First-principles data

hydroxylated anatase TiO₂(001) at a terminal OH coverage of 4.7 nm⁻², Si atom (bonded to 2 H and 2 Cl, and to O of the surface) of intact adsorbed SiH2Cl2, coverage 0.78 per nm² by r2SCAN ΔSCF on r2SCAN+rVV10 geometries (remark: not checked against measurements; the real surface's full reconstruction is left out; partly dissociated, with a bond stretched by over 18%) → Si 2p3/2 core-level shift relative to Si bonded to 2 H and 2 Cl in gas-phase SiH₂Cl₂ -1.20 eV, Si 2p3/2 core-level shift in the initial-state approximation, referenced to Si with 2 H and 2 Cl bonded neighbours in gaseous SiH₂Cl₂ 0.38 eV, Si 2p3/2 final-state shift with respect to Si bonded to 2 H and 2 Cl in the free SiH₂Cl₂ molecule -1.58 eV